Simulation summary

Crystal  Space group  Case  Theory  Remark  Result
trigonal Nb4Al2CN  P-3m1, #164  Sb_Nb defect (next to 3 C), 25% Sb doping  WC  -  density of states N(E) averaged over approximately E_F ± 0.4 eV 0.499 states/eV per atom
B1 scandium monosulfide  -  scandium-site sodium, 1/16 substitution  GGA-PBEsol  -  density of states N(E) averaged over approximately E_F ± 0.4 eV 0.484 states/eV per atom
tetragonal PtAl4Ga  P4/mmm, #123  -  r2SCAN-L  -  density of states N(E) averaged over approximately E_F ± 0.4 eV 0.264 states/eV per atom
3C-silver  -  Nb_Ag defect, sublattice concentration 1/27  HSE06  doubtful  density of states N(E) averaged over approximately E_F ± 0.4 eV 0.373 states/eV per atom
hexagonal CaPd4Ga6  P-6m2, #187  -  GGA-PBEsol  -  density of states N(E) averaged over approximately E_F ± 0.4 eV 0.356 states/eV per atom
hexagonal BaPd6Ge4  P-6m2, #187  neutral V_Ge defect (10-fold site), supercell size: 33 atoms  optB88-vdW  -  density of states N(E) averaged over approximately E_F ± 0.4 eV 0.433 states/eV per atom
Ba2V5O9  P4/mmm  neutral O vacancy (site 4 of 4), 32-atom cell  r2SCAN+rVV10  doubtful  density of states N(E) averaged over approximately E_F ± 0.4 eV 0.385 states/eV per atom; spin polarization around the Fermi energy 52.96 %; total spin moment per cell 5.2 μB; maximum spin magnetic moment on a single atom 1.069 μB
cubic Mg7Au  Fm-3m, #225  Pb_Mg defect (next to 12 Mg), sublattice concentration 1/56  rev-vdW-DF2  doubtful  density of states N(E) averaged over approximately E_F ± 0.4 eV 0.430 states/eV per atom